| compound | space group | system | theory | remark | ⁹¹Zr Fermi contact term A_iso [MHz] |
|---|---|---|---|---|---|
| monoclinic ZrO2 | P21/c | Nb on Zr's site next to Y on Zr's site, charge +1, spin 1/2, about C1 symmetry, nucleus: Zr with 7 O at 2.03 to 2.34 Å, 2.17 Å from the atom with the most spin | r²SCAN on HSE06 geometries | the isotropic part is numerically unsure by about 3 MHz; the isotropic part lacks core polarization; in a test radical the isotropic part was over 25% off the all-electron value | 9.07 |